{"formula": "As2PuZr", "sg": "R-3m", "xc": "DFT-r2SCAN", "As NQCC (absolute value) [MHz]": 4.18, "highest-frequency As NQR line [MHz]": 2.09}